Calculated properties

According to r2SCAN+rVV10, cobalt-doped ZrO2 in the polar Pca2_1 phase, Co on 3.12% of cation sites with compensating V_O on 1.56% of O sites (stress-free, Zr31CoO63 SQS supercell, one configuration) has an effective coordination number of Co of 5.4, a mean bond length around Co of 2.109 Å, an effective coordination number of Zr of 6.7, a mean bond length around Zr of 2.143 Å, an effective coordination number of O of 3.4 and a mean bond length around O of 2.141 Å.
According to r2SCAN+rVV10, cobalt-doped Hf0.5Zr0.5O2 in the polar Pca2_1 phase, Co on 9.38% of cation sites with compensating V_O on 4.69% of O sites (stress-free, Zr15Hf14Co3O61 SQS supercell, one configuration) has an effective coordination number of Co of 5.2, a mean bond length around Co of 2.097 Å, an effective coordination number of Hf of 6.4, a mean bond length around Hf of 2.115 Å, an effective coordination number of Zr of 6.6 and a mean bond length around Zr of 2.138 Å.
At the r2SCAN+rVV10 level, vacancy-compensated Co-doped HfO2 (monoclinic, P21/c) with 6.25% Co on cation sites and 3.12% vacancies on O sites (stress-free, Hf30Co2O62 SQS supercell, one configuration) shows an effective coordination number of Co of 5.5, a mean bond length around Co of 2.111 Å, an effective coordination number of Hf of 6.6, a mean bond length around Hf of 2.118 Å, an effective coordination number of O of 3.4 and a mean bond length around O of 2.119 Å.
At the r2SCAN+rVV10 level, monoclinic (P21/c) Hf0.5Zr0.5O2 with Co on 3.12% of the cation sites and compensating vacancies on 1.56% of the O sites (stress-free, one quasi-random Zr16Hf15CoO63 cell) shows an effective coordination number of Co of 5.6, a mean bond length around Co of 2.120 Å, an effective coordination number of Hf of 6.7, a mean bond length around Hf of 2.124 Å, an effective coordination number of Zr of 6.6 and a mean bond length around Zr of 2.136 Å.